| crystal | space group | system | functional | result |
|---|---|---|---|---|
| ordered Sn0.3Ge0.3Si0.4 | Imm2, orthorhombic | +1.5% biaxial (001) strain at constant perpendicular cell length | DFT (PBE) | near-Fermi-level density of states (DOS, window half-width ≈ 0.2 eV) 0.085 states/eV per atom; strain energy Es 4.497 meV/atom; average in-plane stress (tensile positive) 1.898 GPa |
| AlB2-type ZrB2 | - | - | DFT (PBEsol) | near-Fermi-level density of states (DOS, window half-width ≈ 0.2 eV) 0.104 states/eV per atom; polarization-averaged intraband plasma energy 4.452 eV; in-plane Drude plasma frequency 4.528 eV; c-axis Drude plasma frequency 4.295 eV; ρ0λ averaged over transport directions 22.80 10⁻¹⁶ Ω m²; bulk resistivity × MFP, basal plane 21.99 10⁻¹⁶ Ω m² |
| Hf3CoPd2Ge3 | Amm2, orthorhombic | applied [010]–[100] shear of +1.5% | r2SCAN meta-GGA | near-Fermi-level density of states (DOS, window half-width ≈ 0.2 eV) 0.554 states/eV per atom |
| AgAu2Sn | F-43m, cubic | - | DFT (PBE) | near-Fermi-level density of states (DOS, window half-width ≈ 0.2 eV) 0.274 states/eV per atom; mean Fermi speed 9.425 10⁵ m/s |
| Pt2GaAl2 | P3m1, trigonal | same cell size and shape as Ni2GaAl2 | DFT (PBEsol) | near-Fermi-level density of states (DOS, window half-width ≈ 0.2 eV) 0.156 states/eV per atom |
| ZrTaC2 | R-3m, rhombohedral | - | DFT (PBEsol) | near-Fermi-level density of states (DOS, window half-width ≈ 0.2 eV) 0.284 states/eV per atom; mean Fermi speed 7.186 10⁵ m/s |
| Ta2SeS | P-6m2 | - | DFT (PBE) | near-Fermi-level density of states (DOS, window half-width ≈ 0.2 eV) 0.649 states/eV per atom; mean Fermi speed 5.238 10⁵ m/s |
| ordered InAs0.5Sb0.5 | P-4m2, tetragonal | - | vdW-DF | near-Fermi-level density of states (DOS, window half-width ≈ 0.2 eV) 0.479 states/eV per atom; mean Fermi speed 8.755 10⁵ m/s |
| Ti2Nb2VN5 | I4mm | -2% biaxial strain in the (100) plane | SCAN | near-Fermi-level density of states (DOS, window half-width ≈ 0.2 eV) 0.484 states/eV per atom |
| Pd2Ni2SiGe3 | Pm | -3% biaxial strain in the (001) plane, other dimensions held | DFT (PBEsol) | near-Fermi-level density of states (DOS, window half-width ≈ 0.2 eV) 0.307 states/eV per atom; strain energy Es 31.49 meV/atom; average in-plane stress (tensile positive) -12.65 GPa |
| WVS2Se2 | P-6m2 | +1% uniaxial strain along [1-100] | PBE+D3(BJ) | near-Fermi-level density of states (DOS, window half-width ≈ 0.2 eV) 0.422 states/eV per atom; spin polarization around the Fermi energy -45.40 %; maximum atom-resolved spin moment 0.671 Bohr magnetons; strain energy Es 1.021 meV/atom; applied uniaxial stress (σ > 0 for tension) 1.818 GPa |
| TaV2MoO6 | R3 | -1% uniaxial strain along [0001] | DFT (PBE) | near-Fermi-level density of states (DOS, window half-width ≈ 0.2 eV) 0.474 states/eV per atom; spin polarization around the Fermi energy 76.03 %; maximum atom-resolved spin moment 1.478 Bohr magnetons; strain energy Es 0.741 meV/atom; applied uniaxial stress (σ > 0 for tension) -2.059 GPa |